Calculated properties

Formula	Space group	Case	Theory	Remark	Result
La5CS4	I4/m	(110) surface, 6.4 Å film	DFT (r2SCAN)	-	density of states within about 0.2 eV of the Fermi level 0.514 states/eV per atom
Sc4GeS2	No. 11	lead incorporated on the germanium sublattice (Pb_Ge), sublattice concentration 1/4	TM	doubtful: it includes the strain energy of another functional's geometry	substitution energy 1.08 eV
monoclinic CoSb2	-	-	DFT (r2SCAN)	-	mean distance from Co to its 6 nearest neighbours 2.545 Å
IrNaRbF6	No. 149	neutral sodium self-interstitial (Na_i), 27-atom simulation cell	DFT (r2SCAN)	-	calculated widest gap near the Fermi level 2.770 eV; calculated gap between filled and empty levels 0.000 eV
6H-ZnS	-	arsenic incorporated on the zinc sublattice (As_Zn) (site 2 of 3), sublattice concentration 1/24	DFT-PBEsol	doubtful: the cell isn't fully relaxed	substitution energy 3.76 eV
CoNiZnGe	F-43m	(110) surface, 6.0 Å film	HSE12s	-	work function 4.81 eV
Ga2AuRh4Fe	No. 123	-	WC	-	density of states within about 0.4 eV of the Fermi level 0.760 states/eV per atom; spin polarisation near the Fermi level 3.72 %; largest spin moment on one atom 3.077 μB
V3AsN	No. 63	(110) face, 5.9-Å-thick slab	DFT-PBEsol	-	surface energy 2.15 J/m2
NbZr5C5	No. 12	molybdenum incorporated on the zirconium sublattice (Mo_Zr) (site 1 of 3), sublattice concentration 1/15	hybrid DFT (HSE06)	-	density of states within about 0.4 eV of the Fermi level 0.271 states/eV per atom
CaHgBr2	R-3m	-	PET-OMat-S (machine-learned potential)	doubtful: it relaxed to a cell whose proportions differ from the given one's by over 8%; without LO-TO splitting	top optical phonon 223 cm-1
HfBaP2	No. 166	(11-20) face, 5.8-Å-thick slab	DFT-PBEsol	-	surface energy 1.06 J/m2
HgAg2Pd4Ta2	No. 8	-	DFT-PBEsol	-	density 13.94 g/cm³; mean distance to the nearest neighbour 2.753 Å; lattice constant a 8.781 Å; lattice constant b 3.916 Å; lattice constant c 8.681 Å; β of the conventional cell 106.1 °